{"compound": "GaAl3P4", "space_group": "P-43m", "system": "Ca substitutional on Ga, ordered alloy", "method": "DD-RSH-CAM", "remark": "a lower state may be missing; a charge may not be stable; a further charge may be stable; this method missed its lab check", "highest stable charge [e]": 1}
{"compound": "stibnite Sb2S3", "system": "P substitutional on S, Wyckoff 4c, CN = 3 (Sb), d_avg = 2.72 Å", "method": "DD-RSH-CAM", "remark": "a further charge may be stable; this method missed its lab check", "highest stable charge [e]": 5, "lowest stable charge [e]": -1}
{"compound": "1T-HfS2", "space_group": "P-3m1", "system": "Mo on Hf's site", "method": "HSE", "highest stable charge [e]": 1, "lowest stable charge [e]": -1}
{"compound": "rhombohedral BaTiO3", "system": "Bi substitutional on Ba", "method": "HSE", "remark": "a further charge may be stable", "highest stable charge [e]": 1, "lowest stable charge [e]": 0.00}